MgAu5Ga (P4/mmm) was studied in DFT (r2SCAN), where its net magnetic moment equals 0.00 μB/atom.